DFT results

clean Si(001)-2×1, reaction GeH2(g) → GeH2* (addition to dangling bonds; the Ge atom bridges the two sites) at neighbouring atoms of two dimers in one row (bare Si and bare Si), 2.36 nm² cell by r2SCAN+rVV10 (remark: a state with two lone dangling bonds may have a lower, spin-polarized form) => ZPE contribution to the overall reaction energy, from the separated reactants to the product 0.15 eV